DFT results

Calculations on Na₈GaNbO₈ (sodium gallium niobium oxide) [C2/m, #12] with SevenNet-l3i5 (machine-learned potential) yield a formation energy from the elements of -1.55 eV atom⁻¹.
With PBEsol, we obtain for HfNb₃O₈ (hafnium niobium oxide) [Cm, #8] an atomic volume of 13.3 A^3/atom.